Mg2CdSe3 (Cc) by HSE → calculated bandgap energy 2.82 eV
Au2Ga5, (001) film, film thickness ~10 Å, plane indexed on the ordered lattice, Ag replacing the outermost Au atoms by LDA → calculated bandgap energy 0.00 eV